{"compound": "CdBeSe₂", "space_group": "P4₁2₁2", "method": "a search for surface states (r2SCAN+rVV10)", "calculated Eg(surface, semilocal) [eV]": 2.37}
{"compound": "CaScAl₃O₇", "space_group": "Cc", "method": "a search for surface states (r2SCAN)", "remark": "a learned potential puts a cut that couldn't be used 0.14 J/m² lower", "calculated Eg(surface, semilocal) [eV]": 3.13}
{"compound": "BeSi₄O₉", "space_group": "P4₂", "method": "a search for surface states (r2SCAN)", "remark": "may differ on a face or cut of like energy; a learned potential puts a cut that couldn't be used 0.79 J/m² lower", "calculated Eg(surface, semilocal) [eV]": 2.55}
{"compound": "SrSi₄O₉", "space_group": "P2₁", "method": "a search for surface states (r2SCAN)", "calculated Eg(surface, semilocal) [eV]": 5.09}
{"compound": "CdZnBe₂Te₄", "space_group": "I-4", "method": "a search for surface states (r2SCAN+rVV10)", "calculated Eg(surface, semilocal) [eV]": 2.24}